Task: estimate the r²SCAN ΔSCF result for a pair made of antisite carbon on the silicon sublattice and a nitrogen-on-carbon substitution in 4H-SiC (4H polytype, charge -1, on the Si site with 4 C at 1.88 to 1.89 Å and the C site with 4 Si at 1.88 to 1.90 Å, atom: N with 3 Si at 1.77 Å, part of the defect) (remark: such values missed their lab check).
Answer: N 1s core-level binding energy shift relative to substitutional N on the C site in charge state +1 -2.36 eV, initial-state N 1s binding-energy shift with respect to the N_C defect with charge +1 -2.65 eV and final-state contribution to the N 1s core-level shift relative to N on the C site in charge state +1 0.29 eV

Q: What does RPBE on rescaled r²SCAN geometries give for a free-standing 1.78 nm thick (10-11) film of Ti in P63/mmc (16 atomic layers, both faces Ti-terminated and cut 0.37 Å above the next layer, 300 K, current along [1-210]) (remark: not checked against measurements; functionals differ widely on its moments)?
A: The conductance per unit width in the ballistic limit is 12.3 G₀/nm, the Sharvin conductance per unit cross section GSh/A is 0.530 ×10¹⁵ S/m², the conductance per unit cross section relative to bulk in the ballistic limit is 0.855, the fraction of bulk conductivity at the same constant scattering time is 0.711 and the G↑/(G↑ + G↓) in the ballistic limit (↑ = majority spin) is 50 %.

Q: What does LAK on r²SCAN geometries give for heavily sulfur-doped InN (P63mc, 6.25% of the nitrogen replaced, 2.0×10²¹ dopant atoms/cm³) (periodic dopants in charge state q = 0, undoped lattice parameters from r2SCAN, w/o SOC) (remark: not checked against measurements)?
A: The theoretical band gap of the pristine host is 0.349 eV.

Task: estimate the r²SCAN molecular dynamics result for the recoil ejection of H from the surface of dimerized Si₀.₅Ge₀.₅(100) (2×1) precovered with one H per dimer atom and loaded with an additional 1.6 HCl per nm² (H recoil perpendicular to and away from the surface, site 0.49 Å below the outermost atom, 1 H–Ge surface bond, cell area 1.22 nm², 0 K) (remark: not checked against measurements; from the kinematics of one elastic head-on hit from behind, so not a sputtering threshold).
Answer: minimum incident He ion energy to reach the recoil threshold 5.03 eV, minimum incident Ne ion energy to reach the recoil threshold 17.8 eV, minimum incident Ar ion energy to reach the recoil threshold 33.7 eV, minimum incident Kr ion energy to reach the recoil threshold 68.8 eV, minimum incident Xe ion energy to reach the recoil threshold 107 eV and threshold electron energy for knock-on ejection 1.48 keV

Task: estimate the GGA-PBEsol result for the band of the symmetric Hf-O stretch of O bonded to C and Hf (mixed with the O-C stretch of CH3 bonded to O; one mode per cell) at the reacting site after the step O-Hf(OMe)3* + H2O → O-Hf(OH)(OMe)2* + MeOH (earlier: Hf(OMe)4 monomer binds at O-H and loses OMe as MeOH) on (101) surface of α-cristobalite SiO₂ with 4.9 Q³ silanols/nm² (computational cell 1.6 nm² in area) (remark: not checked against measurements; the product may have lower forms; less sure, as it couples to atoms that were held; rough, from few k-points).
Answer: infrared intensity per cell, sum of the two in-plane polarizations 50 km/mol

Q: What does RPBE ΔSCF on r²SCAN+rVV10 geometries give for a C atom (bonded to H and 2 C, and to 2 Ta of the surface) of intact adsorbed acetylacetone (enol) on bare (110)-oriented tantalum surface (coverage = 0.81/nm2) (remark: not checked against measurements)?
A: The core-level C 1s binding-energy shift (relative to C bonded to H and 2 C in gaseous Hacac, after adding the adsorbate-free surface's work function) is -1.11 eV.

Q: What does ωB97M-V//ωB97X-D3(BJ) give for gaseous Hf(OMe)3(OSiMe3) (name: trimethoxo(trimethylsiloxo)hafnium)?
A: The energy of the relaxed cation relative to the cation at the neutral geometry is -0.86 eV.

Q: What does r²SCAN+rVV10 give for a phosphorus-on-bismuth substitution in BiSbTe₃ in P2/m, no. 10 (ordered alloy)?
A: The nearest-neighbour P–Te distance, charge state 0 is 2.63 Å and the phosphorus displacement from the lattice site in the 0 charge state is 0.11 Å.